Ti6CuTe2 in P-62m
functional: r2SCAN meta-GGA
E_f: -0.42 eV per atom

BaIn3Bi2 in C2/m
functional: rev-vdW-DF2
E_f: -0.32 eV per atom

Mg2Pb3Se3Te2 in Imm2
functional: PET-OMat-S (machine-learned potential)
E_f: -0.66 eV per atom

CuAgSnS2Se in P21
functional: TM
remark: doubtful: it includes the strain energy of another functional's geometry
E_f: -0.23 eV per atom